- Ruddlesden-Popper Sr3Mn2O7, neutral vacant O site (Va_O), O-rich regime: r2SCAN energy of formation 2.8 eV
- Sc4BS3 in No. 65, (201)-oriented surface: r2SCAN+rVV10 E_surf 1.0 J m-2